We ran DFT (PBE) on CsCl-type CoSi (Pm-3m) and found that its max. atomic spin moment ms is 0.635 Bohr magnetons.